Computed values

| Compound | Symmetry | System | measured | Theory | Remark | Result |
|---|---|---|---|---|---|---|
| MgAl | R-3m | - | - | PET-OMAD-S (machine-learned potential) | - | volume 18.9 Å³/atom |
| C15 HfMo2 | - | neutral Hf vacancy defect, Hf-rich case, periodic cell with 24 atoms | - | SevenNet-l3i5 (machine-learned potential) | - | formation energy 3.69 eV |
| ordered NiGe0.5Si0.5 | Pmn2_1 | - | - | DFT (PBE) | - | bulk modulus 148 GPa |
| vacancy-ordered double perovskite caesium hexachloroplumbate(IV) | - | (1 1 0)-oriented surface, slab thickness = 7.7 Å | - | DFT (PBE) | - | calculated band gap 1.62 eV |
| Tl9Sb2AsS9 | P3m1 | - | - | HSE06@PBE | - | calculated band gap 2.09 eV |
| Ga2AlP2As | P3m1 | C substituting for As, 1 in 4 | - | MACE-MPA-0+D3(BJ) (machine-learned potential) | - | substitution energy 1.89 eV |
| Cu2O | Pn-3m | (111) surface, 7.3 Å film | Cu2O (cuprite, Pn-3m): electron affinity = 3.3 eV (approximate) | vdW-DF-cx | - | electron affinity 4.33 eV |
| HfSeTe | - | S substituting for Se in a sheet, 1 in 12 | - | MACE-MPA-0 (machine-learned potential) | - | substitution energy -0.34 eV |
| InGa5Al2P8 | I-4 | - | - | revPBE+D3(BJ) | - | mean electron effective mass 0.33 m_e |
| ordered Ca2Si0.5Ge0.5 | P4/mmm | P incorporated on the Ge sublattice, 1 out of 4 | - | SevenNet-0 (machine-learned potential) | - | substitution energy -1.15 eV |
| ordered In0.5Al1.5O3 | R3 | - | - | DFT (PBE) | - | calculated widest gap near the Fermi level 3.771 eV; calculated gap between filled and empty levels 3.771 eV |
| nickel thiogallate | P-3m1 | sheet, 2-layer | - | r2SCAN+D3(BJ) | not the ground state | largest spin moment on one atom 1.385 μB |
| VTaC2 | P4/mmm | W substituting for V, 12.5% W | - | DFT (r2SCAN) | - | density of states within about 0.4 eV of the Fermi level 0.466 states/eV per atom |
| ilmenite potassium metaantimonate | - | - | - | DFT (PBE) | - | calculated widest gap near the Fermi level 2.675 eV; calculated gap between filled and empty levels 2.675 eV |
| chalcopyrite CGSe | - | (1 1 0)-oriented surface, slab thickness = 11.9 Å | - | PET-OMAD-S+D3(BJ) (machine-learned potential) | - | surface energy 0.67 J/m2 |
| Hf3S5Te | - | sheet | - | r2SCAN+rVV10 | - | ionization energy 5.33 eV |
| NaMnF4 | P2_1/c | (0 0 1)-oriented surface, slab thickness = 11.2 Å | - | DFT (PBE) | - | electron affinity 4.96 eV |
| ordered PbS0.5Se0.5 | P3m1 | (11-20)-oriented surface, slab thickness = 8.4 Å | - | DFT (LDA) | - | electron affinity 3.97 eV |
| ordered WSe0.5Te1.5 | Pm | neutral W vacancy defect (site 3 of 4), periodic cell with 24 atoms | - | r2SCAN+D3(BJ) | - | mean outward shift of the defect site's first shell of neighbours 0.048 Å; largest shift of a host atom 0.629 Å |
| ZrCuSiAs | P4/nmm | (1 0 0)-oriented surface, slab thickness = 3.6 Å | - | DFT (PBEsol) | - | work function 4.76 eV |
| Cd6Se5Te | P3m1 | neutral Te-on-Se antisite defect (site 5 of 5), periodic cell with 36 atoms | - | DFT (PBEsol) | - | mean outward shift of the defect site's first shell of neighbours 0.135 Å; largest shift of a host atom 0.142 Å |
| LiNbS3 | R3c | (11-20) surface, 6.3 Å film | - | DFT (LDA) | - | electron affinity 5.16 eV |
| Sn4SiCGe4 | Imm2 | - | - | DFT (PBEsol) | doubtful: the cell and its end members may not have kept one structure | energy of mixing from Si5CGe4 and Sn5CGe4 in the Imm2 structure 69.81 meV/atom |
| PtSe2 | - | sheet | - | optB88-vdW | - | electron affinity 4.45 eV |